Simulation summary

Formula, Space group, Case, Functional, Theoretical E_gap [eV]
SSc5Se4, I4/m, "(110) facet, 12.0 Å film", WC, 0.00